{"compound": "the reaction Si3H8* → SiH3SiHSiH3* + H* on Si-terminated Mo3Si(110) precovered with 7.4 Br per nm²", "system": "1.35 nm² cell", "method": "optB88-vdW//rev-vdW-DF2", "remark": "the same calculation in rev-vdW-DF2 missed its lab check on clean surfaces' barriers; the saddle has no imaginary mode on a rigid slab", "apparent activation energy relative to the gas-phase reactant [eV]": 0.74}
{"compound": "pristine W(110)", "system": "ordered monolayer of the carboxylic acid C7H5F9O2 (R-COOH → RCOO* + ½ H2, R = 1H,1H,2H,2H-perfluorohexyl)", "method": "BEEF-vdW on rev-vdW-DF2 geometries", "remark": "this kind of calculation missed its lab check; at one density or more, a carboxylate has bent over, and binds through its carbon too", "grafting density σ with minimum energy per molecule (σ = 2.36, 2.83 or 3.54) [molecules/nm²]": 2.36}
{"compound": "amorphous In-Zn oxide (In:Zn = 2:1)", "system": "O atom (bonded to 4 In; 3.97 Å from the defect) at an O vacancy holding two H (charge 0; as two H on metals; the missing O was bonded to 2 In and 2 Zn; nearest metals Zn at 2.1 Å, In at 2.3 Å, In at 2.5 Å, In at 3.0 Å and Zn at 3.3 Å)", "method": "LAK on r²SCAN geometries", "remark": "such values missed their lab check; a learned potential made the glass; includes a lasting rearrangement of the glass", "¹⁷O C_Q [MHz]": 1.79}
{"compound": "CH3NCH* + O* → CH3NC* + OH* step on the (111) surface of Ni", "method": "harmonic transition-state theory on rev-vdW-DF2", "remark": "this method missed its lab check on barriers", "log10(kf/s⁻¹) at 200 °C, per site at unit coverages": 1.0, "log10(kf/s⁻¹) at 300 °C, per site at unit coverages": 3.4, "log10(kf/s⁻¹) at 400 °C, per site at unit coverages": 5.0, "lg(k_rev/s⁻¹) at 300 °C, site-normalised, unit coverages": 1.4}